{"compound": "MgMn2O4", "space_group": "I41/amd", "method": "r²SCAN+U", "net moment [μB per atom]": 0.00, "experiment": "MgMn2O4 (phase not stated): saturation moment per atom = 0.029 μB (4.2 K, approximate)"}
{"compound": "Y3SnH4", "space_group": "P4/mmm", "method": "r2SCAN", "net moment [μB per atom]": 0.00}
{"compound": "Cr4CH3", "space_group": "R-3m", "method": "r2SCAN", "net moment [μB per atom]": 0.00}
{"compound": "Cu3SiTe", "space_group": "P21", "method": "r²SCAN+rVV10", "net moment [μB per atom]": 0.00}